DFT results

Calculations on an O atom (neighbours Ga at 1.88 Å (which has 5 O), Ga at 1.89 Å (3 O), Zn at 2.01 Å (4 O); 2.89 Å from the defect) at an O vacancy (charge +1; the missing O was bonded to 3 Ga; nearest metals Ga at 1.9 Å, Ga at 2.1 Å, Ga at 2.9 Å, Ga at 3.0 Å and Zn at 3.5 Å) in a-GaZnO (Ga:Zn = 5:1) with HSE06 on r²SCAN geometries (remark: a learned potential made the glass; this form is never the stable one in HSE06) yield a site-projected s spin magnetisation (PAW sphere) of 0.006 electrons and a p spin population ρp inside the atom's PAW sphere of 0.053 electrons.
Calculations on a Ga atom (neighbours O at 1.82, 1.84, 1.84 and 1.84 Å; nearest metal In at 2.97 Å; 4.52 Å from the defect) at an O vacancy (charge +1; the missing O was bonded to 2 Ga and 1 Zn; nearest metals Ga at 1.7 Å, Zn at 1.7 Å, Ga at 2.9 Å, Ga at 3.1 Å and Ga at 3.3 Å) in a-In–Ga–Zn–O with cation ratio In:Ga:Zn = 1:4:1 with LAK on r²SCAN geometries (remark: a learned potential made the glass; this form is never the stable one in HSE06) yield a site-projected s spin magnetisation (PAW sphere) of 0.003 electrons, a p spin population ρp inside the atom's PAW sphere of 0.003 electrons and a d spin density integrated over the atom's PAW sphere of 0.001 electrons.